HSE06 on r²SCAN geometries gives an In atom (bonded to 5 O at 2.02 to 2.38 Å) in low-density amorphous InGaZnO4 (4.75 g/cm³) (quenched, defect-free, sample ID 3) (remark: such values missed their lab check, which had only other elements; a learned potential made the glass) a ¹¹⁵In quadrupole coupling C_Q (eQV_zz/h) of -387 MHz.